Within AM05, Co₃Fe₂Ni₂Pt [Pmmm] (biaxial ε∥ = -3%, (001) plane) is found to have a density of states within about 0.2 eV of the Fermi level of 0.870 states/eV per atom, a spin polarisation near the Fermi level of -55.22 % and a largest spin moment on one atom of 2.667 μB.